NaAg3ZrSeS3 (R3m) was studied in PBEsol, where its polycrystalline longitudinal elastic wave velocity vl equals 3.509 km/s, its transverse wave speed cT in a polycrystalline solid equals 1.734 km/s and its Debye temperature ΘD from the average sound velocity equals 198.7 K.
Neutral interstitial lanthanum in LaRh2P2 (P3_221) (30-atom cell, from the pure elements) was studied in HSE06 (remark: doubtful: it includes the strain energy of another functional's geometry), where its E_f equals 2.7 eV.
Within HSE06, a SrZrPt2(1 1 0) slab (P4/mmm) (4.8 Å film) is found to have a computed energy band gap of 0.0 eV.
Within r2SCAN, a gallium substitutional on titanium in ZrTi2N4 (Cmcm) (1 in 12) is found to have a lattice constant a of 2.987 Å, a b of 9.798 Å, a length of lattice vector c of 9.936 Å, a mean distance between the dopant and its 6 nearest neighbours of 2.098 Å and a change in average atomic volume of 0.096 %.
a Sr2GeN2(1 1 0) slab (Cmce) (9.7 Å film) was studied in rev-vdW-DF2, where its electron affinity χ equals 2.3 eV.
La2AgGa2 (P4/mbm) was studied in r2SCAN, where its electronic density of states near the Fermi level (within about 0.2 eV) equals 0.851 states/eV per atom.
Within HSE03, neutral antisite tungsten on the niobium sublattice (site 1 of 2) in Nb3W4Mo (P4/mmm) (32-atom cell) is found to have an electronic density of states near the Fermi level (within about 0.4 eV) of 0.435 states/eV per atom.
Within optB88-vdW, neutral interstitial selenium in Sc6PtSe2 (P-62m) (27-atom cell, from the pure elements) (remark: doubtful: it includes the strain energy of another functional's geometry) is found to have an E_f of 0.0 eV.
a TiV5(1 0 0) slab (Cmmm) (8.6 Å film) was studied in HSE06 (remark: doubtful: it includes the strain energy of another functional's geometry), where its surface energy σ equals 2.4 J/m2.
Within r²SCAN-L, Zr3W3Al2C4 (P3m1) is found to have an electronic density of states near the Fermi level (within about 0.4 eV) of 0.432 states/eV per atom.
As substituting for O (next to 3 Ca and 3 Mg) in Ca2MgO3 (P-3m1) (1 in 12) was studied in HSE06, where its computed largest eigenvalue gap in the neighborhood of the Fermi level equals 2.411 eV, its computed energy of the lowest unoccupied state relative to the highest occupied state equals 0.884 eV, its net magnetic moment of the simulation cell (spin only) equals 1 Bohr magnetons and its largest on-site spin moment equals 0.393 Bohr magnetons.
A neutral H interstitial in LiInRh4O8 (F-43m) (28-atom cell, from the pure elements) was studied in HSE06 (remark: doubtful: it includes the strain energy of another functional's geometry), where its E_f equals 1.4 eV.
Within PBEsol+DMFT, a manganese substitutional on copper in CoAg2Cu (Pmm2) (25% Mn) is found to have a maximum long-time d-shell magnetic moment in the paramagnetic phase of 3.858 Bohr magnetons and a largest equal-time local magnetic moment of any d shell of 3.944 Bohr magnetons.
The (001) surface of ZrGe3 (Cmcm) (9.6 Å film) was studied in HSE06, where its computed energy band gap equals 0.0 eV.
A film, in (001) orientation, of Au3Cu2 (about 13 Å thick ({111} on the underlying tetragonal axes), with Ag for the outermost Au) was studied in PBEsol, where its avg. NN distance rNN equals 2.620 Å, its thickness d from the bottommost to the topmost atom equals 12.17 Å and its shortest interatomic distance between a substituted site and the remainder of the film equals 2.604 Å.
A neutral arsenic monovacancy (site 2 of 3) in GaAl5As3Sb3 (Pm) (24-atom cell) was studied in MGGAC (remark: doubtful), where its net magnetic moment of the simulation cell (spin only) equals 1 Bohr magnetons.
a CsRb4Br5(1 0 0) slab (I4/mmm) (9.8 Å film) was studied in optB88-vdW (remark: doubtful: it includes the strain energy of another functional's geometry), where its surface energy σ equals 0.3 J/m2.
Within HSE06, the (100) surface of ScZrTi2P2 (I4mm) (7.3 Å film) is found to have a computed energy band gap of 0.0 eV.
A neutral beryllium monovacancy in BeZnTe2 (P-4m2) (32-atom cell) was studied in PBEsol (remark: doubtful: the moment doesn't fit the electron count, so bands are partly filled on this k-mesh), where its net magnetic moment of the simulation cell (spin only) equals 0.610 Bohr magnetons and its largest on-site spin moment equals 0.038 Bohr magnetons.
Within r2SCAN, the (100) surface of Ga3NPAs (Imm2) (5.5 Å film) is found to have an electron affinity χ of 4.6 eV.
Within r2SCAN, a neutral C vacancy in Y5C (R-3m) (24-atom cell, Y-rich) is found to have an E_f of 0.5 eV.
A neutral aluminum monovacancy (site 6 of 9) in PtNiAl3 (P3m1) (45-atom cell) was studied in PBEsol, where its electronic density of states near the Fermi level (within about 0.4 eV) equals 0.287 states/eV per atom.
Within HSE06, neutral antisite aluminum on the arsenic sublattice (site 1 of 4) in Ga5AlAs4Sb2 (Pmm2) (24-atom cell) is found to have a computed largest eigenvalue gap in the neighborhood of the Fermi level of 0.642 eV and a computed energy of the lowest unoccupied state relative to the highest occupied state of 0.000 eV.
Within PET-OMAD-S (machine-learned potential), a neutral sulfur monovacancy (site 1 of 2) in TiMo3S2Te6 (P3m1) (36-atom cell, from the pure elements) (remark: doubtful: it includes the strain energy of another functional's geometry) is found to have an E_f of 2.7 eV.